Al₅Zn₃(100) surface (P4/mmm, no. 123) (half a layer of Zn₂Al₂ termination above ZnAl₃) was studied in r²SCAN, where its outward relaxation of surface Zn atoms relative to the slab center equals -0.30 Å and its outward relaxation of surface Al atoms relative to the slab center equals -0.03 Å.